Computed values

| compound | space group | method | C<sub>abs</sub>/V of a small sphere in water (400–700 nm) [μm²/μm³] | C<sub>abs</sub>/V of a small sphere in water (700–1350 nm) [μm²/μm³] |
|---|---|---|---|---|
| CoPt<sub>7</sub> | Fm-3m | r2SCAN | 12 | 2.4 |
| LiTbCu<sub>2</sub>P<sub>2</sub> | P-3m1 | r2SCAN | 12 | 3.5 |
| Sc<sub>3</sub>ZnN | R-3c | r2SCAN | 15 | 4.9 |
| HfAgZn<sub>2</sub> | Cmcm | r2SCAN | 17 | 5.2 |
| La<sub>2</sub>Pt<sub>4</sub>GaSi<sub>3</sub> | P-4m2 | r2SCAN | 22 | 6.8 |
| CaZnSi2 | Cmcm | r2SCAN | 15 | 4.6 |
| Rb<sub>2</sub>Au<sub>3</sub>Tl | Pmma | r2SCAN | 24 | 5.5 |
| ZrRhAu | P6<sub>3</sub>/mmc | r2SCAN | 11 | 7.2 |
| BaOs<sub>2</sub>Si<sub>2</sub> | Fddd | r2SCAN | 13 | 7.0 |
| Y<sub>2</sub>Pd<sub>6</sub>Sn | P-3m1 | r2SCAN | 17 | 5.3 |
| HfPtAg | P4/nmm | r2SCAN | 10 | 7.4 |
| TaFe<sub>2</sub>Ru | P4mm | r2SCAN | 9.7 | 3.1 |